Simulation summary

compound & system & theory & remark & ⁶⁷Zn quadrupolar coupling constant C_Q [MHz] \\
\hline
InGaZnO$_4$ in the amorphous state & Zn atom (bonded to 4 O; 2.52 Å from the defect) at an O vacancy holding two H (charge +2; as one H on metal and a hydroxyl; the missing O was bonded to 3 In and 1 Ga; nearest metals In at 2.1 Å, In at 2.2 Å, Ga at 2.3 Å, In at 2.4 Å and Ga at 3.4 Å) & LAK on r2SCAN geometries & such values missed their lab check; a learned potential made the glass & 16.3 \\